Within r2SCAN, the (110) surface of MgPdAl [Imma] is found to have a surface energy of 1.3 J/m2. Within r2SCAN, a dilute Si solute in rhombohedral V5Ga2C3 [No. 166] is found to have a heat of solution of Si on C's site of 3.43 eV, a heat of solution of Si on C's site at saturation of 3.78 eV and a change of volume by one atom of Si on C's site of 10.7 Å³. Within r2SCAN+rVV10, tetragonal Th5GeSb4 [No. 87] is found to have a formation energy of -1.1 eV/atom. rhombohedral AuScS2 [No. 166] was studied in r2SCAN, where its bulk modulus equals 71 GPa.